With HSE06 hybrid DFT, we obtain for Ti2Pt2PbSn (P-4m2, No. 115) a computed band-gap energy of 1.20 eV.
Calculations on a (10-1)-oriented MnAl surface (P-1, No. 2) with r2SCAN meta-GGA yield an electron work function of 4.31 eV.
Calculations on Zr5Pt2Cu3In3Sn2 (C2, No. 5) with r2SCAN+rVV10 yield a formation energy with respect to competing phases of 26 meV per atom.
With r2SCAN meta-GGA, we obtain for a (10-12)-oriented Mn5Ge3 surface (P6_3/mcm, No. 193) a surface energy γ of 1.15 J m⁻².
With r2SCAN meta-GGA, we obtain for CsLaS2 (R-3m, No. 166) a net magnetic moment μ of 0.00 μ_B/atom.
With r2SCAN+rVV10, we obtain for TaMoTeF15 (P-3) a shear modulus μ of 5 GPa and an E of 12 GPa.
Calculations on La3Lu2Al3O12 (Ia-3d, No. 230) with HSE06 hybrid DFT yield a computed minimum direct energy gap of 5.07 eV, a density of 6.44 g/cc and a formation energy with respect to competing phases of 21 meV per atom.
Calculations on Cd2SiS4 (I-42m) with r2SCAN+rVV10 yield a cell volume per atom of 24.2 A^3/atom.
Calculations on Hg4Zn3BeSe8 (P-4, No. 81) with r2SCAN+rVV10 yield a net magnetic moment μ of 0.00 μ_B/atom.
With r2SCAN meta-GGA, we obtain for a (100)-oriented rock-salt CaSe surface a surface energy γ of 0.45 J m⁻².
With r2SCAN meta-GGA, we obtain for Ba3Y2Zr2Si16N28 (Cm) a ΔE_f of -1.41 eV atom⁻¹.
With r2SCAN+rVV10, we obtain for LiZnSnSbO6 (R3, No. 146) a DOS effective mass of electrons m_de of 0.30 mₑ, a density of states effective mass of holes m_dh of 5.68 mₑ, a minimum CB to CB+1 separation ΔE_min around the CBM of 3.52 eV, a m*_e along the lightest axis of 0.30 mₑ, an electron effective mass in the heaviest direction of 0.33 mₑ and a splitting between the spin-up and spin-down conduction band minima of 0.00 eV.
Calculations on the (110) surface of ScAsS (P4/nmm) with r2SCAN meta-GGA yield an electron work function of 4.47 eV.
With r2SCAN meta-GGA, we obtain for a (100)-oriented Sc6Ti21C26 surface (Fm-3m, No. 225) a surface energy γ of 1.63 J m⁻².
Calculations on GaAl3N4 (P3m1, No. 156) with r2SCAN meta-GGA yield a net magnetic moment μ of 0.00 μ_B/atom.
With r2SCAN meta-GGA, we obtain for Nd23Al6Zr5N24 (P-3m1, No. 164) a bulk modulus K of 134 GPa.
With r2SCAN meta-GGA, we obtain for Cd2NbSbO7 (Imma, No. 74) a net magnetic moment μ of 0.00 μ_B/atom.
Calculations on NiAs-type MnSb (P63/mmc) with r2SCAN meta-GGA yield a bulk modulus K of 54 GPa.
With r2SCAN meta-GGA, we obtain for Ba2Sr4Y3W6N18 (Immm, No. 71) a density of 7.82 g/cc, a formation energy with respect to competing phases of 0 meV per atom, a cohesion energy of 5.97 eV atom⁻¹ and a DOS at E_F of 0.11 per eV per atom.
With r2SCAN meta-GGA, we obtain for ilmenite AgBiO3 a net magnetic moment μ of 0.00 μ_B/atom.
With r2SCAN meta-GGA, we obtain for Ba4Hf2C2O7 (P4/nmm, No. 129) a cell volume per atom of 17.8 A^3/atom.
With DFT (PBEsol), we obtain for Cr3Ir2Au2 (I4/mmm, No. 139) a net magnetic moment μ of 0.00 μ_B/atom.
With r2SCAN+rVV10, we obtain for Cd4Te2SeS (I-4, No. 82) a density of 5.57 g/cc, a formation energy with respect to competing phases of 14 meV per atom and a cohesion energy of 2.64 eV atom⁻¹.
Calculations on ZrSn3O8 (Pmn2_1, No. 31) with r2SCAN meta-GGA yield a net magnetic moment μ of 0.00 μ_B/atom.